Simulation summary

## NbZnAl2 (I4/mmm)
isotropic Eliashberg theory in r2SCAN results
isotropic Eliashberg Tc (r2SCAN): 0.0 K

## BaLa3Bi4 (Pm-3m)
isotropic Eliashberg theory in r2SCAN results
isotropic Eliashberg Tc (r2SCAN): 0.0 K